Simulation summary

We ran TPSSh on HgCsSbCl6 (space group P312) and found that its calculated Eg^dir is 3.402 eV.
When TaLuN2O (space group P4mm) (pressure: 10 GPa) is calculated with hybrid DFT (HSE06), the calculated Eg^dir is 2.266 eV, the hole conductivity effective mass (directional harmonic mean) is 0.455 m_e, the polycrystalline shear modulus in the Voigt-Reuss-Hill approximation is 52.31 GPa, the E_VRH is 143.6 GPa, the C11 is 344.1 GPa and the C12 is 151.0 GPa.
We ran hybrid DFT (HSE06) on Mg3Zn3S5Se (space group P1) (+1.2% uniaxial strain along [100]) and found that its calculated Eg^dir is 3.668 eV, its E(ε) − E(0) is 0.632 meV atom⁻¹ and its uniaxial stress (+ tensile, − compressive) is 0.838 GPa.
When Ga3ZnAsTe4 (space group P1) is calculated with mBJ, the calculated Eg^dir is 1.408 eV.
We ran GW (G₀W₀@HSE06) on TlGaF6 (space group R-3) (+3% biaxial strain in the (0001) plane) and found that its calculated Eg^dir is 6.806 eV.
When Ga2Bi2BaO7 (space group R32) is calculated with hybrid DFT (HSE06), the calculated Eg^dir is 4.695 eV.
When Co4As4Te3Se (space group R3) is calculated with hybrid DFT (HSE06), the calculated Eg^dir is 1.287 eV and the hole conductivity effective mass (directional harmonic mean) is 0.257 m_e.
We ran TASK on lithium niobite (NbLiO2) (uniaxial [11-20] strain of -3.6%) and found that its calculated Eg^dir is 1.763 eV.
When Mg3Cd3SSe5 (space group Cm) is calculated with GW (G₀W₀@r2SCAN), the calculated Eg^dir is 2.801 eV.
When TaMg2N3 (space group C2/m) is calculated with hybrid DFT (HSE06), the calculated Eg^dir is 2.538 eV.
We ran DD-PBE0 on SnTeS4 (space group P2/m) (under +1.5% shear between [100] and [010]) and found that its calculated Eg^dir is 1.611 eV.
When Ga4Se3S (space group Cm) (+0.75% shear strain between [010] and [100]) is calculated with HSE06@PBE, the calculated Eg^dir is 1.893 eV.
We ran rSCAN on NbScF8 (space group Amm2) and found that its calculated Eg^dir is 4.563 eV.
When BaSrCl4 (space group P4/mmm) (+0.8% biaxial strain in the (110) plane) is calculated with DFT (r2SCAN), the calculated Eg^dir is 5.635 eV.
When GaAlP2Te4Se4 (space group P1) (uniaxial [100] strain of +0.5%) is calculated with hybrid DFT (HSE06), the calculated Eg^dir is 1.495 eV, the E(ε) − E(0) is 0.095 meV atom⁻¹ and the uniaxial stress (+ tensile, − compressive) is 0.204 GPa.
When CH4N2Se (space group Pmc2_1) is calculated with DD-r2SCANH, the calculated Eg^dir is 5.542 eV.
When SnCoMnTi (space group F-43m) is calculated with HISS, the calculated Eg^dir is 1.877 eV, the polycrystalline shear modulus in the Voigt-Reuss-Hill approximation is 146.0 GPa, the E_VRH is 355.9 GPa, the C11 is 393.0 GPa, the C12 is 119.6 GPa and the C44 is 152.6 GPa.
We ran DFT (PBEsol) on LiTlGeF6 (space group F-43m) and found that its calculated Eg^dir is 4.669 eV.
We ran hybrid DFT (HSE06) on HgK2SiTe4 (space group I-42m) (uniaxial [001] strain of -0.75%) and found that its calculated Eg^dir is 1.689 eV, its hole conductivity effective mass (directional harmonic mean) is 0.734 m_e, its E(ε) − E(0) is 0.326 meV atom⁻¹ and its uniaxial stress (+ tensile, − compressive) is -0.384 GPa.
When chalcopyrite InAgSe2 (-0.5% biaxial strain parallel to (110)) is calculated with hybrid DFT (HSE06), the calculated Eg^dir is 0.985 eV, the E(ε) − E(0) is 0.342 meV atom⁻¹ and the direction-averaged in-plane stress σip (positive for tension) is -0.392 GPa. Experimentally, unstrained InAgSe2 (chalcopyrite, I-42d) has a band gap of 1.24 eV (direct).
When Ag2SrSe2 (space group C2/c) is calculated with mTASK, the calculated Eg^dir is 1.636 eV.
When CSe2 (space group P4_2/mnm) (pressure: 4 GPa) is calculated with HSE06+D3, the calculated Eg^dir is 2.292 eV.
When F (space group Fmmm) (at 4 GPa) is calculated with HSE06+D3, the calculated Eg^dir is 5.423 eV.
When TaCuF6 (space group P4_2/mcm) (same cell size and shape as NaTaF6) is calculated with DFT (r2SCAN), the calculated Eg^dir is 1.732 eV.